When magnesium nickel arsenide (Mg2Ni3As) (space group P6_3/mmc) is calculated with PET-OMat-S (machine-learned potential), the enthalpy of formation is -0.38 eV/atom.
When the Ba-La-Co compound BaLa2Co (space group P-3m1) is calculated with DFT-PBEsol, the enthalpy of formation is -0.04 eV/atom.
We ran DFT (LDA) on CdHg3S2TeSe (space group Amm2) (remark: doubtful: it includes the strain energy of another functional's geometry) and found that its enthalpy of formation is -0.23 eV/atom.
We ran DFT-r2SCAN on the La-Rh-Ga compound La3Rh2Ga3 (space group P-62m) (remark: doubtful: this method may have relaxed the cell to another structure than the given one) and found that its enthalpy of formation is -0.71 eV/atom.